DFT results

r²SCAN gives a (110)-oriented zinc-blende Si₀.₅Ge₀.₅ surface (d_slab = 7.9 Å, hydrogen termination) a surface energy referenced to the bulk and molecular H₂ of 0.229 J/m². optB88-vdW gives a (101̄0)-oriented 2H-SiC surface (#186) (d_slab = 10.7 Å, hydrogen termination) (remark: doubtful: it includes the strain energy of another functional's geometry) a surface energy referenced to the bulk and molecular H₂ of 0.090 J/m². LDA predicts that a (001)-oriented diamond-cubic Ge surface (#227) (d_slab = 7.1 Å, hydrogen termination) has a surface energy referenced to the bulk and molecular H₂ of 0.273 J/m². LDA gives a (112̄0)-oriented R8 Si surface (#148) (d_slab = 16.4 Å, hydrogen termination) (remark: doubtful: it includes the strain energy of another functional's geometry) a surface energy referenced to the bulk and molecular H₂ of 0.051 J/m². GGA-PBEsol predicts that the (111) surface of C (Fd-3m) (12.3 Å film, hydrogen-capped) has a surface energy referenced to the bulk and molecular H₂ of -0.945 J/m². GGA-PBE predicts that a (101̄0)-oriented ordered Sn₀.₅Ge₀.₅ surface (#164) (d_slab = 3.8 Å, hydrogen termination) has a surface energy referenced to the bulk and molecular H₂ of 0.280 J/m². GGA-PBE gives a (101̄0)-oriented ordered Sn₀.₂₅Si₀.₇₅ surface (#164) (d_slab = 3.5 Å, hydrogen termination) a surface energy referenced to the bulk and molecular H₂ of 0.130 J/m². GGA-PBE gives the (11-20) surface of GeSi3 (P3m1) (7.8 Å film, hydrogen-capped) a surface energy referenced to the bulk and molecular H₂ of 0.178 J/m².